crystal, space group, system, method, remark, result
PtAl, P213, "free-standing 2.19 nm thick (100) film, 18 atomic layers, both faces Al/Pt-terminated and cut 0.92 Å above the next Al/Pt layer", DFT (r2SCAN), this method missed its lab check on elements' work functions, work function 4.52 eV
pseudomorphic Al on Au(100), -, 1 monolayer, r2SCAN+rVV10, -, "work function 4.89 eV; closest film–substrate contact to Au, first film layer 2.73 Å; Bader partial charge per atom in the first layer 0.92 e; size of the outermost atomic layer's Hirshfeld spin moment, per atom 0.00 μB"
Mo, No. 229, "free-standing (100) nanofilm (thickness 0.95 nm), 6 ML thick", RPBE on rescaled r2SCAN geometries, this method missed its lab check on elements' work functions, work function 3.63 eV
an adlayer of atomic H on Si-terminated C49-TiSi2(021) (axes a < c < b), -, 1.36 nm² cell, rev-vdW-DF2, -, "surface work function at 11.1 adsorbates/nm² 4.53 eV; adsorbate Bader charge, averaged over the adlayer, at 11.1 adsorbates/nm² -0.62 e; surface work function at 13.3 adsorbates/nm² 4.53 eV; adsorbate Bader charge, averaged over the adlayer, at 13.3 adsorbates/nm² -0.61 e; surface work function at 14.7 adsorbates/nm² 4.50 eV; adsorbate Bader charge, averaged over the adlayer, at 14.7 adsorbates/nm² -0.61 e"